Computed values

Crystal & System & Functional & Remark & A_iso(⁶⁷Zn) [MHz] & Smallest-magnitude ⁶⁷Zn A-tensor principal component [MHz] & ⁶⁷Zn hyperfine principal value (intermediate in magnitude) [MHz] & Principal ⁶⁷Zn hyperfine coupling constant of largest magnitude [MHz] \\
\hline
amorphous InGaZnO4 (cooled at 270 K/ps) & Zn atom (neighbours O at 1.94, 1.97, 1.99 and 2.04 Å; nearest metal Ga at 2.80 Å; 5.52 Å from the defect) at an O vacancy holding one H (charge 0; as H on metal; the missing O was bonded to 1 In, 1 Ga and 2 Zn; nearest metals Ga at 1.9 Å, Zn at 2.4 Å, Zn at 2.5 Å, In at 2.9 Å and Ga at 3.4 Å) & LAK on r2SCAN geometries & not checked against measurements; a learned potential made the glass; the isotropic part lacks core polarization; this form is never the stable one in HSE06 & -9.7 & -5.2 & -11.5 & -12.4 \\